At the DFT-LDA level, Zn substituting for Tl (10-fold site) in tetragonal TlS in I4/mcm (1 in 16) shows a computed highest occupied to lowest unoccupied eigenvalue gap of 0.000 eV.
According to DFT (PBEsol), the (11-20) surface of In4NPAs2 in R3m (8.1 Å film) has an IP of 5.13 eV.
At the r2SCAN+rVV10 level, AgTaS₃ (silver tantalum sulfide) in Cmcm, orthorhombic shows an electronic DOS in a window of about ±0.4 eV centered on the Fermi energy of 0.040 states/eV per atom.
According to DFT (PBE), the (010) face of titania-II in Pbcn, orthorhombic (5.6 Å thin film) has an electron affinity χ of 4.62 eV. In the lab, TiO2 (phase not stated) shows an electron affinity of 3.9 eV.
At the DFT-LDA level, a two-dimensional crystal of Sn₂S₃Se in C2/m, monoclinic (1L) shows an electron affinity χ of 5.47 eV.
At the DFT (PBEsol) level, monoclinic Nb₆C₅ shows an electronic DOS in a window of about ±0.4 eV centered on the Fermi energy of 0.342 states/eV per atom.
According to PBE+D4, the (110) face of α-HAlO₂ (6.9 Å thin film) (remark: doubtful: it includes the strain energy of another functional's geometry) has a surface energy σ of 2.42 J/m2. As measured, HAlO2 (boehmite, Cmcm) has a mean surface energy of 0.5 J/m².
At the PBE+D3(BJ) level, NbSn₂S₄Se₂ in P3m1, trigonal shows an a-axis lattice constant of 3.608 Å and a c lattice constant of 17.57 Å.
According to DFT (PBE), a sheet of LiOH in P4/nmm (1 layer) has an electron affinity χ of 0.80 eV.
According to DFT (PBE), Ga₄AlSb₅ (gallium aluminum antimonide) in R3m, rhombohedral has a harmonic average of the effective mass of holes over crystal directions of 0.053 m_0.
According to DFT (PBEsol), substitutional Zr on the Hf site in Hf₂TiVN₄ (hafnium titanium vanadium nitride) in Cmmm, orthorhombic (12.5% Zr substitution) has an a-axis lattice constant of 6.166 Å, a cell length b of 8.704 Å, a c lattice constant of 3.085 Å, an average distance from the dopant site to its 6 nearest neighbors of 2.203 Å and a per-atom volume change ΔV/V_0 of 0.342 %.
At the r2SCAN+D3(BJ)-ATM level, a neutral Ti-site vacancy (next to 6 N) in Ti₆CN₅ in P-1, triclinic (24-atom supercell) shows an electronic DOS in a window of about ±0.4 eV centered on the Fermi energy of 0.303 states/eV per atom.
At the RPBE level, a sheet of NbWMo2S8 in Pm (2 layers) shows an electronic DOS in a window of about ±0.2 eV centered on the Fermi energy of 0.308 states/eV per atom.
According to PBEsol0, Si substituting for P in Na3AlP2 in C2/c (1 in 8) has a computed highest occupied to lowest unoccupied eigenvalue gap of 1.404 eV, a total spin magnetic moment of the cell of 1 Bohr magnetons and a maximum local spin moment of 0.196 Bohr magnetons.
At the PET-MAD-S 1.6 (machine-learned potential) level, the (10-10) face of TaNbC₂ (tantalum niobium carbide) in R-3m, rhombohedral (3.7 Å thin film) shows a surface energy σ of 3.02 J/m2.
According to DFT (PBEsol), substitutional Bi on the Sn site in SnGe₇ (tin germanide) in R3m, rhombohedral (site fraction 1/4) (remark: doubtful) has an electronic DOS in a window of about ±0.4 eV centered on the Fermi energy of 0.128 states/eV per atom.